First-principles data

When a (001)-oriented SrRh$_{2}$Ge$_{2}$ surface (I4/mmm) (slab: large) is calculated with r2SCAN, the r2SCAN E$_{ad}$(CO) is -0.883 eV.
When the (111) surface of Sr8Rh5 (Pm-3m) is calculated with r2SCAN, the r2SCAN E$_{ad}$(CO) is -3.09 eV.
When a (111)-oriented Hf$_{2}$Rh$_{6}$H surface (Fm$\bar{3}$m) is calculated with r2SCAN, the r2SCAN E$_{ad}$(CO) is -2.61 eV.
We ran r2SCAN on the (11$\bar{2}$0) surface plane of RbUBr$_{6}$ (rubidium hexabromouranate(V)) (R$\bar{3}$) (slab: large) and found that its r2SCAN E$_{ad}$(CO) is -0.17 eV.
When a (111)-oriented Cu3Au-type Pt$_{3}$Sn surface is calculated with r2SCAN, the r2SCAN E$_{ad}$(CO) is -1.945 eV.
When the (01$\bar{1}$2) surface plane of tistarite (dititanium trioxide) is calculated with r2SCAN, the r2SCAN E$_{ad}$(CO) is -0.957 eV.
When a (010)-oriented LaNiGa$_{2}$ surface (Cmmm) (slab: large) is calculated with r2SCAN, the r2SCAN E$_{ad}$(CO) is -0.845 eV.
We ran r2SCAN on tetragonal palladium monosulfide and found that its r2SCAN E$_{ad}$(CO) is -1.276 eV.
When a (001)-oriented NpAsTe surface (P2$_{1}$/m) is calculated with r2SCAN, the r2SCAN E$_{ad}$(CO) is -0.57 eV, the DFT-r2SCAN adsorption energy of atomic carbon is 4.96 eV and the ΔE(C*) − ΔE(CO*) computed with r2SCAN is 5.53 eV.
We ran r2SCAN on a (11$\bar{2}$1)-oriented WRu$_{5}$ surface (P$\bar{6}$2m) and found that its r2SCAN E$_{ad}$(CO) is -2.51 eV.
When a (100)-oriented Mg$_{2}$Ir$_{5}$AlB$_{2}$ surface (P4/mbm) (slab: large) is calculated with r2SCAN, the r2SCAN E$_{ad}$(CO) is -2.91 eV.
When a (100)-oriented PdGeSb surface (P2$_{1}$/c) is calculated with r2SCAN, the r2SCAN E$_{ad}$(CO) is -0.73 eV, the r2SCAN E$_{ad}$(COOH) is -0.33 eV and the CO adsorption energy minus COOH adsorption energy with the r2SCAN meta-GGA functional is -0.40 eV.
We ran r2SCAN on the (001) surface of Ru4AlSi3 (I4/mmm) (slab: large) and found that its r2SCAN E$_{ad}$(CO) is -1.049 eV.
We ran r2SCAN on a (112)-oriented Tb$_{2}$Ir$_{2}$Cu surface (Immm) and found that its r2SCAN E$_{ad}$(CO) is -2.52 eV.
When a (111)-oriented fluorite-type platinum dialuminide surface (Fm$\bar{3}$m) is calculated with r2SCAN, the r2SCAN E$_{ad}$(CO) is -0.80 eV.
When a (11$\bar{2}$1)-oriented Hf$_{2}$TaB$_{6}$ surface (P6/mmm) is calculated with r2SCAN, the r2SCAN E$_{ad}$(CO) is -1.50 eV.
When a (010)-oriented Pd$_{3}$Sn$_{2}$Sb surface (Cmcm) is calculated with r2SCAN, the r2SCAN E$_{ad}$(CO) is -0.66 eV.
When Ti$_{3}$ZnN (Cmcm) is calculated with r2SCAN (remark: −3.19 eV on another face), the r2SCAN E$_{ad}$(CO) is -3.874 eV.
We ran r2SCAN on the (01-18) surface of Zr4BN3 (R-3m) (slab: large) and found that its r2SCAN E$_{ad}$(CO) is -2.129 eV.
We ran r2SCAN on Pd13Si2 (P-1) and found that its r2SCAN E$_{ad}$(CO) is -2.229 eV.
When a (10$\bar{1}$4)-oriented ZrTaC$_{2}$ surface (R$\bar{3}$m) (slab: large) is calculated with r2SCAN, the r2SCAN E$_{ad}$(CO) is -0.77 eV.
We ran r2SCAN on a (11$\bar{2}$0)-oriented Ni$_{2}$Ga$_{2}$Si surface (P$\bar{3}$m1) (slab: large) and found that its r2SCAN E$_{ad}$(CO) is -1.171 eV.
When a (010)-oriented wolframite nickel tungsten oxide surface is calculated with r2SCAN, the r2SCAN E$_{ad}$(CO) is -0.66 eV, the r2SCAN E$_{ad}$(H$_{2}$O) is -0.99 eV and the CO adsorption energy minus H$_{2}$O adsorption energy with the r2SCAN meta-GGA functional is 0.33 eV.
When a (0001)-oriented Zr$_{2}$CH surface (P3m1) is calculated with r2SCAN, the r2SCAN E$_{ad}$(CO) is -2.97 eV.
We ran r2SCAN on a (010)-oriented Ag$_{2}$ZnSiSe$_{3}$S surface (Cm) and found that its r2SCAN E$_{ad}$(CO) is -0.45 eV, its r2SCAN E$_{ad}$(NH$_{3}$) is -1.30 eV and its CO adsorption energy minus NH$_{3}$ adsorption energy with the r2SCAN meta-GGA functional is 0.85 eV.
When a (112)-oriented RhCu$_{3}$ surface (I4/mmm) is calculated with r2SCAN, the r2SCAN E$_{ad}$(CO) is -2.368 eV.
When a (112)-oriented Ti$_{8}$N$_{5}$ surface (P$\bar{4}$m2) (slab: large) is calculated with r2SCAN, the r2SCAN E$_{ad}$(CO) is -4.086 eV.
We ran r2SCAN on a (116)-oriented WRu$_{2}$ surface (I4$_{1}$/amd) and found that its r2SCAN E$_{ad}$(CO) is -2.038 eV.
When a (01$\bar{1}$2)-oriented ZrNb$_{2}$C$_{3}$ surface (P$\bar{3}$m1) (slab: large) is calculated with r2SCAN, the r2SCAN E$_{ad}$(CO) is -0.883 eV.
We ran r2SCAN on a (112)-oriented Ni$_{2}$MnGa surface (I4/mmm) and found that its r2SCAN E$_{ad}$(CO) is -1.81 eV, its DFT-r2SCAN adsorption energy of atomic carbon is 2.19 eV and its ΔE(C*) − ΔE(CO*) computed with r2SCAN is 4.00 eV.
When a (010)-oriented Pu$_{2}$Pt$_{3}$ surface (Cmce) (slab: large) is calculated with r2SCAN, the r2SCAN E$_{ad}$(CO) is -1.516 eV.
When a (001)-oriented Ho$_{3}$Cu$_{2}$Ga$_{3}$ surface (Cmcm) is calculated with r2SCAN, the r2SCAN E$_{ad}$(CO) is -2.83 eV.